Computed values

formula, theory, remark, result
single Ru atom adsorbed on the Ir(111) surface at 1/4 ML S coverage, transition-state theory on r2SCAN+rVV10, "not checked against measurements; functionals disagree on its spin; the added element's arrangement is assumed; the prefactor is assumed, and may be tenfold off", hopping rate per path in the easiest direction at 25 °C 12000 s⁻¹; hopping rate per path in the easiest direction at 100 °C 860000 s⁻¹; hopping rate per path in the easiest direction at 250 °C 1.2e+08 s⁻¹; hopping rate per path in the easiest direction at 400 °C 2e+09 s⁻¹
gas-phase reaction MoO2Br2 → MoOBr2 + O, a collision-limit estimate on r2SCAN-D4//PBE0-D3(BJ), not checked against measurements, log10 of an upper bound on the high-pressure rate constant in s⁻¹ at 200 °C -50.4; log10 of an upper bound on the high-pressure rate constant in s⁻¹ at 300 °C -38.5; log10 of an upper bound on the high-pressure rate constant in s⁻¹ at 400 °C -30.1